{"compound": "trigonal K₂NaCl₃", "space_group": "P-3m1, No. 164", "method": "PBE", "lattice constant a [Å]": 4.335, "lattice constant c [Å]": 10.73}
{"compound": "hexagonal ordered In₀.₅Ga₀.₅Se", "space_group": "P-6m2, No. 187", "method": "PBE+D3(BJ)", "lattice constant a [Å]": 3.894, "lattice constant c [Å]": 16.37}
{"compound": "fluorite-type barium dichloride", "lab value": "a = 7.311 Å (fluorite); BaCl2 (Pnma): density 3.9 g/cm³ (298 K)", "method": "PBE", "lattice constant a [Å]": 7.390, "density [g/cm³]": 3.426, "mean distance to the nearest neighbour [Å]": 3.200, "shortest distance between two atoms [Å]": 3.200}
{"compound": "monoclinic Cd₂ZnTe₃", "space_group": "Cm, No. 8", "system": "Ag atom occupying a Cd lattice site (Ag_Cd), on 1 of 10 sublattice sites", "method": "r2SCAN", "lattice constant a [Å]": 7.809, "lattice constant b [Å]": 13.58, "lattice constant c [Å]": 4.482, "mean distance from the doped site to its 4 nearest neighbours [Å]": 2.770, "change in volume per atom [%]": -0.894}
{"compound": "NiSi2", "space_group": "Fm-3m", "system": "Sn substituting for Si, 1 in 16", "method": "PBE", "lattice constant a [Å]": 5.509, "mean distance from the doped site to its 4 nearest neighbours [Å]": 2.486, "change in volume per atom [%]": 3.641}
{"compound": "rhombohedral ordered InP₀.₅As₀.₅", "space_group": "R3m, No. 160", "system": "S atom occupying an As lattice site (S_As), on 1 of 7 sublattice sites", "method": "PBE", "lattice constant a [Å]": 4.303, "lattice constant c [Å]": 21.05, "mean distance from the doped site to its 4 nearest neighbours [Å]": 2.678, "change in volume per atom [%]": 0.422}
{"compound": "trigonal ordered W₀.₅Mo₀.₅S₀.₅Se₁.₅", "space_group": "P3m1, No. 156", "method": "PBE+D3(BJ)", "lattice constant a [Å]": 3.244, "lattice constant c [Å]": 25.17}
{"compound": "bct carbon", "space_group": "I4/mmm, No. 139", "lab value": "C (phase not stated): density 3.5 g/cm³ (293 K, higher of two allotrope values)", "method": "LDA", "lattice constant a [Å]": 4.324, "lattice constant c [Å]": 2.481, "density [g/cm³]": 3.440, "mean distance to the nearest neighbour [Å]": 1.505, "shortest distance between two atoms other than H [Å]": 1.505}
{"compound": "tetragonal γ-lithium aluminium oxide", "system": "Mg atom occupying a Li lattice site (Mg_Li), 6.25% Mg-doped", "method": "PBEsol", "lattice constant a [Å]": 5.199, "lattice constant c [Å]": 6.285, "mean distance from the doped site to its 4 nearest neighbours [Å]": 1.999, "change in volume per atom [%]": 1.539}
{"compound": "Heusler Co2MnGa", "space_group": "Fm-3m", "lab value": "a = 5.77 Å (L21, 298 K)", "method": "PBE", "lattice constant a [Å]": 5.710, "density [g/cm³]": 8.654, "mean distance to the nearest neighbour [Å]": 2.472, "shortest distance between two atoms [Å]": 2.472}
{"compound": "PbHgSTe", "space_group": "R3m", "method": "LDA", "lattice constant a [Å]": 4.751, "lattice constant c [Å]": 18.33}
{"compound": "orthorhombic lead hafnium oxide (PbHfO₃)", "space_group": "Amm2, No. 38", "method": "r2SCAN", "lattice constant a [Å]": 4.110, "lattice constant b [Å]": 5.827, "lattice constant c [Å]": 5.923, "density [g/cm³]": 10.15, "mean distance to the nearest neighbour [Å]": 2.101, "mean distance from Hf to its 6 nearest neighbours [Å]": 2.080}